We ran TPSS on Ru2TaTi [P4/mmm] and found that its electronic density of states near the Fermi level (within about 0.2 eV) is 0.765 states/eV per atom and its average band velocity magnitude at E_F is 3.283 10⁵ m/s.